DFT results

trigonal Co3NiAl4 (P3m1)
functional: DFT (PBEsol)
D(E) averaged from about 0.2 eV below to about 0.2 eV above EF: 0.920 states/eV per atom
spin polarisation of the electronic states near the Fermi level: -41.01 %
highest spin magnetic moment among all atomic sites: 1.345 μB

orthorhombic Mg6CuGa (Amm2), +2.25% shear deformation between [100] and [010]
functional: DFT (PBEsol)
remark: doubtful: the k-mesh, or the interpolation on it, may be too coarse
D(E) averaged from about 0.2 eV below to about 0.2 eV above EF: 0.293 states/eV per atom